1. bare W(110) slab, reaction RuCp2 → Ru(C5H5)* + C5H5* (RuCp2 = bis(cyclopentadienyl)ruthenium), 1.13 nm² surface unit cell, gas-phase pressure of 10 Pa: transition-state theory on rev-vdW-DF2//r²SCAN+rVV10 (remark: this method missed its lab check on sticking probabilities; a higher saddle may lie on the way; crowded by its periodic images) base-10 logarithm of the reverse rate coefficient in s⁻¹ at 250 °C 0.0, log10 of the reaction probability at 250 °C 0.0
2. bare Ru(0001) slab, reaction C6H13S* → C6H13* + S* at a full inhibitor layer of hexanethiol (bound by HexSH → C6H13S* + ½ H2; 5.7 per nm²), supercell area of 1.57 nm²: transition-state theory on optB88-vdW//r²SCAN+rVV10 (remark: r2SCAN+rVV10 missed its lab check on layers' densities and losses; the products may lie far above their lowest places) base-10 logarithm of the reverse rate coefficient in s⁻¹ at 250 °C 10.0
3. bare Mo(110) slab, reaction MoO2Cl2 → MoO2Cl* + Cl* at a full inhibitor layer of bis(dimethylamino)dimethylsilane (bound by SiMe2(NMe2)2 → SiC6H17N2* + ½ H2; 2.0 per nm²), 1.54 nm² surface unit cell, gas-phase pressure of 10 Pa: transition-state theory on r²SCAN+rVV10 (remark: not checked against measurements; from a constrained structure, not a true saddle; the inhibitors move aside, over an unknown barrier; the top may be a constrained point on the way into the layer; with estimated vibrations) base-10 logarithm of the reverse rate coefficient in s⁻¹ at 400 °C -13.2, log10 of the reaction probability at 400 °C 0.0
4. bare TiSi₂(001) in the C54 phase, reaction MoO2Cl2 → MoOCl2* + O* at a full inhibitor layer of pyridine (bound by pyridine → C5H4N* + H*; 3.8 per nm²), 1.57 nm² surface unit cell, gas-phase pressure of 10 Pa: transition-state theory on rev-vdW-DF2//r²SCAN+rVV10 (remark: not checked against measurements; a lower path may exist; from a constrained structure, not a true saddle; the rate leaves out the wait in a deeper state, so may be far too fast; the slab has a lower form; the top may be a constrained point on the way into the layer; with estimated vibrations) base-10 logarithm of the reverse rate coefficient in s⁻¹ at 400 °C 5.3
5. bare Cu(111), reaction [C2H2O2]H* + RuO4 → [C2H2O2]ORuO2(OH)* at a full inhibitor layer of acetic acid (bound by AcOH → C2H3O2* + ½ H2; 6.7 per nm²), 1.48 nm² cell, gas at 10 Pa: transition-state theory on r²SCAN+rVV10 (remark: not checked against measurements; from a constrained structure, not a true saddle; with estimated vibrations) base-10 logarithm of the reverse rate coefficient in s⁻¹ at 250 °C 9.5
6. amorphous Al2O3 with 7.2 OH per nm², reaction O-H* + MoO2Cl2 → O-MoO2Cl* + HCl at a full inhibitor layer of CF3COOH (bound by CF3COOH + OH* → C2O2F3* + H2O; 3.6 per nm²), 1.11 nm² cell, gas at 10 Pa: transition-state theory on HSE06-D3(BJ)//r²SCAN+rVV10 (remark: not checked against measurements; an unconfirmed saddle; one patch of a glass that a learned potential made; other bonds change too; the slab has a lower form; with estimated vibrations) base-10 logarithm of the reverse rate coefficient in s⁻¹ at 400 °C 7.3
7. amorphous SiO2 with 4.1 OH per nm², reaction O-H* + Ru(acac)2(CO)2 → O-Ru(acac)(CO)2* + Hacac (Ru(acac)2(CO)2 = bis(acetylacetonato)dicarbonylruthenium) at a full inhibitor layer of (dimethylamino)trimethylsilane (bound by SiMe3(NMe2) + H* → SiC3H9* + C2H7N; 2.8 per nm²), less one molecule per cell,, 1.45 nm² cell, gas at 10 Pa: transition-state theory on optB88-vdW//r²SCAN+rVV10 (remark: not checked against measurements; from a constrained structure, not a true saddle; one patch of a glass that a learned potential made; the slab has a lower form; the top may be a constrained point on the way into the layer; with estimated vibrations) base-10 logarithm of the reverse rate coefficient in s⁻¹ at 250 °C 5.8, log10 of the reaction probability at 250 °C -13.2
8. amorphous HfO2 with 6.7 OH per nm², reaction O-H* + BuCHCH2 → O-(BuCHCH2·H)* (BuCHCH2 = 1-hexene), 1.19 nm² cell, gas at 10 Pa: transition-state theory on rev-vdW-DF2//r²SCAN+rVV10 (remark: this method missed its lab check on sticking probabilities; includes a surface proton's move; one patch of a glass that a learned potential made) base-10 logarithm of the reverse rate coefficient in s⁻¹ at 250 °C 0.2
9. non-crystalline TiO₂ with 4.1 surface OH groups per square nanometer, reaction O-H* + Hf(NMe2)4 → O-Hf(NMe2)3* + HNMe2 (Hf(NMe2)4 = tetrakis(dimethylamido)hafnium) at a full inhibitor layer of pyridine (bound by pyridine + H* → C5H6N*; 1.4 per nm²), 1.46 nm² surface unit cell, gas-phase pressure of 10 Pa: transition-state theory on rev-vdW-DF2//r²SCAN+rVV10 (remark: not checked against measurements; from a constrained structure, not a true saddle; includes a rearrangement of the surface; one patch of a glass that a learned potential made; the reference layer relaxed to a lower form; with estimated vibrations) base-10 logarithm of the reverse rate coefficient in s⁻¹ at 250 °C 4.0
10. amorphous Si3N4 with 4.3 NH2 and 4.3 NH per nm², carrying the product of N-H* + Mo(NMe2)4 → N-Mo(NMe2)3* + HNMe2, reaction Mo(NMe2)3* + H2 → MoH(NMe2)2* + HNMe2, 1.16 nm² cell, gas at 10 Pa: transition-state theory on r²SCAN+rVV10 (remark: not checked against measurements; a structure isn't fully relaxed; its edge-sharing tetrahedra may be unusually reactive; one patch of a glass that a learned potential made; the reference surface relaxed to a lower form; the slab has a lower form) base-10 logarithm of the reverse rate coefficient in s⁻¹ at 250 °C 9.7
11. clean (100)-oriented TiN surface, reaction C4H9S* + H2 → BuSH + H* at a full inhibitor layer of butanethiol (bound by BuSH → C4H9S* + ½ H2; 5.6 per nm²), 1.78 nm² surface unit cell, gas-phase pressure of 10 Pa: transition-state theory on rev-vdW-DF2//r²SCAN+rVV10 (remark: r2SCAN+rVV10 missed its lab check on layers' densities and losses; a higher saddle may lie on the way; an unconfirmed saddle; with estimated vibrations) base-10 logarithm of the reverse rate coefficient in s⁻¹ at 250 °C 12.9, log10 of the reaction probability at 250 °C -9.1
12. bare Pt(111), reaction Hf(NMe2)4 → C8H23HfN4* + H* (by C-H scission; Hf(NMe2)4 = tetrakis(dimethylamido)hafnium) at a full inhibitor layer of ethanol (bound by EtOH → C2H5O* + ½ H2; 4.2 per nm²), less one molecule per cell,, 1.67 nm² cell, gas at 10 Pa: transition-state theory on rev-vdW-DF2//r²SCAN+rVV10 (remark: not checked against measurements; from a constrained structure, not a true saddle; with estimated vibrations) base-10 logarithm of the reverse rate coefficient in s⁻¹ at 250 °C 8.1, log10 of the reaction probability at 250 °C 0.0